First-principles data

K<sub>3</sub>NaAg<sub>2</sub>SbBi [No. 6] was studied in GGA-PBEsol, where its formation energy per atom equals -0.32 eV per atom.
A Mo-on-P substitution in CuPN<sub>2</sub> [No. 122] (with 10% molybdenum) was studied in PBEsol+DMFT, where its long-time d-shell moment in the paramagnet (maximum over sites) equals 0.889 Bohr magnetons and its largest equal-time local magnetic moment of any d shell equals 1.794 Bohr magnetons.
Within r²SCAN, Fr<sub>2</sub>ScInBr<sub>6</sub> [No. 225] is found to have a lattice constant a of 11.59 Å.
Br substituting for Te in Pd5Ag2Te [I4mm] (1 in 4) was studied in HISS, where its electronic density of states near the Fermi level (within about 0.4 eV) equals 0.267 states/eV per atom.
Within r²SCAN, a neutral vacant Sc site (site 1 of 2) in Sc<sub>2</sub>HfTaC<sub>4</sub> [No. 10] (32-atom supercell) is found to have an electronic density of states near the Fermi level (within about 0.4 eV) of 0.386 states/eV per atom.
TiTa<sub>2</sub> [No. 139] was studied in LDA (VWN), where its electronic density of states near the Fermi level (within about 0.2 eV) equals 1.872 states/eV per atom and its Fermi velocity averaged over the Fermi surface equals 3.233 10⁵ m/s.
A Zr-on-Hf substitution in HfNb<sub>3</sub>WC<sub>5</sub> [No. 160] (on 1 of 4 sublattice sites) was studied in r²SCAN (remark: doubtful: the cells may differ in a second way, such as a distortion that only some of them made, so their differences needn't come from the stated change), where its electronic density of states near the Fermi level (within about 0.4 eV) equals 0.320 states/eV per atom.
A Sn-on-Ge substitution (3-fold site) in LaPtGe<sub>2</sub> [No. 11] (on 1 of 16 sublattice sites) was studied in r²SCAN, where its electronic density of states near the Fermi level (within about 0.4 eV) equals 0.372 states/eV per atom.
Within r²SCAN, MnAuO<sub>3</sub> [No. 11] (remark: not the ground state) is found to have a volume per atom of 12.9 Å^3/atom.
Within HSE, MnFe<sub>2</sub>Co [No. 25] is found to have a theoretical energy gap of 0.00 eV.
Within BEEF-vdW, MgNi<sub>3</sub>PdAg<sub>4</sub> [No. 44] is found to have a formation energy per atom of 0.04 eV per atom.
MgLaCd [No. 63] was studied in GGA-PBEsol (remark: doubtful: the cell and its end members may not have kept one structure), where its excess enthalpy over a mechanical mixture of I4/mmm MgLa<sub>2</sub> and I4/mmm MgCd<sub>2</sub> equals -174.6 meV atom⁻¹.
Within r²SCAN, a Pd-on-Ti substitution in cubic SrTiO<sub>3</sub> [No. 221] (on 1 of 8 sublattice sites) is found to have a lattice constant a of 3.914 Å, a ⟨d⟩ from the doped site to its 6 NNs of 1.977 Å and a relative change in mean atomic volume of 0.081 %.
V<sub>6</sub>RhNi [No. 200] was studied in HSE, where its Hill-averaged Poisson ratio equals 0.294, its longitudinal acoustic velocity (polycrystalline average) equals 7.131 km/s, its transverse wave speed c<sub>T</sub> in a polycrystalline solid equals 3.853 km/s and its Debye temperature from elastic wave velocities equals 548.4 K.
Within r²SCAN, the (11-20) Ba<sub>2</sub>AuP surface [No. 160] (6.8-Å-thick slab) is found to have a surface energy σ of 0.60 J m⁻².
Au3Cu13 [Amm2] was studied in r²SCAN+SOC, where its electronic density of states near the Fermi level (within about 0.4 eV) equals 0.283 states/eV per atom.